calcium iron oxide (Ca5FeO6) (C2/m); r²SCAN+U and HSE06; high-frequency dielectric constant 3.55; ε0 − ε∞ 12.6; refraction index 1.88; Δn 0.006; sub-gap reflectivity R 0.094; clamped-ion polarisability 17.3 Å³ per formula unit
copper magnesium titanium sulfide (Cu2MgTiS4) (I-42m); HSE06; high-frequency dielectric constant 7.09; refraction index 2.66; Δn 0.234; sub-gap reflectivity R 0.206; clamped-ion polarisability 25.0 Å³ per formula unit